Hf2ZrSe6 in No. 162 (under an applied pressure of 1.5 GPa) was studied in r2SCAN+rVV10 (remark: without LO-TO splitting), where its highest phonon wavenumber at q = 0 (without LO–TO splitting) equals 238 1/cm.
BiSbCl3I3 in No. 143 was studied in GW (G₀W₀@PBE), where its calculated lowest direct band-gap energy E_dir equals 3.164 eV.
Within PBE+D3(BJ), Ge5SiN8 in No. 216 (+4.5% [111] uniaxial strain) is found to have a CBM effective mass of 0.35 m₀.
NbN (niobium mononitride) in No. 225 was studied in WC (remark: doubtful), where its D(E) averaged from about 0.2 eV below to about 0.2 eV above E_F equals 0.455 states/eV per atom.
LiZnF3 in No. 221 was studied in DFT (r2SCAN), where its mean atomic volume equals 9 Å³ per atom.
Within DFT (PBE), TiNbC2 in No. 74 is found to have a D(E) averaged from about 0.4 eV below to about 0.4 eV above E_F of 0.324 states/eV per atom.
Within rev-vdW-DF2, CaPbF4 in P4/nmm is found to have a calculated lowest direct band-gap energy E_dir of 4.258 eV.
Within WC, AuIn4 in Ccce (-2% biaxial strain in the (010) plane) is found to have a D(E) averaged from about 0.2 eV below to about 0.2 eV above E_F of 0.412 states/eV per atom.
TiReS2Se2 in P-6m2 (on the lattice of NbReS2Se2) was studied in DFT (r2SCAN), where its D(E) averaged from about 0.2 eV below to about 0.2 eV above E_F equals 0.544 states/eV per atom.
Within PBE+D3(BJ), 2H-WSSe is found to have a mean atomic volume of 19 Å³ per atom.
Within PET-OMAD-S (machine-learned potential), KNaTiO3 in C2/c (-3% uniaxial strain along [010]) is found to have a mean atomic volume of 14 Å³ per atom.
Within MACE-MPA-0 (machine-learned potential), ZrHfO4 in No. 119 (with the lattice vectors of ZrTiO4) is found to have a C11 of 400.4 GPa, a C12 of 172.6 GPa, a C13 of 189.4 GPa, a C33 of 249.9 GPa and a C44 of -6.81 GPa.
InGa2N3 in No. 186 was studied in HSE06+D3(BJ), where its calculated band gap equals 1.7 eV.
Within SCAN, In4Te2SeS in No. 8 (remark: doubtful: it includes the strain energy of another functional's geometry) is found to have an enthalpy of formation of -0.5 eV per atom.
Within HSE06@PBE, H2CdGeO4 in No. 6 (-1% biaxial strain parallel to (001)) is found to have a calculated lowest direct band-gap energy E_dir of 3.183 eV.
Within DFT (PBE), an ultrathin sheet of HgSnCl4 is found to have an E_vac − E_VBM of 6.9 eV.